{"formula": "YTeI", "sg": "Pmmn", "xc": "r²SCAN+rVV10", "CB effective mass m_n* within the layers [m₀]": 0.65, "electron density-of-states effective mass [m₀]": 1.5, "effective conduction band density of states (300 K) [cm⁻³]": 4.6e+19, "energy separation between the two lowest conduction bands [eV]": 0.00, "hole effective mass m_h* [m₀]": 0.56, "hole mass m_h along the layers [m₀]": 0.37}
{"formula": "tetragonal RhRuYP2", "sg": "I-4m2, no. 119", "xc": "DFT (r2SCAN)", "electric field gradient (EFG) V_zz at yttrium nuclei [×10²¹ V/m²]": -2.74, "EFG asymmetry (Y)": 0.00, "electric field gradient (EFG) V_zz at ruthenium nuclei [×10²¹ V/m²]": -1.37, "EFG asymmetry (Ru)": 0.00, "Ru NQCC (absolute value) [MHz]": 15.2, "highest NQR transition frequency for Ru [MHz]": 4.56}
{"formula": "tetragonal CuRb2Br7", "sg": "I4/mmm, no. 139", "xc": "r²SCAN+rVV10 shifted to the HSE06 gap", "n_⊥c (λ = 589 nm)": 0.95, "index of refraction along c at a wavelength of 589 nm": 3.12}
{"formula": "orthorhombic C4H6CuO5", "sg": "Pmn21, no. 31", "xc": "hybrid DFT (HSE06)", "calculated energy gap [eV]": 4.06}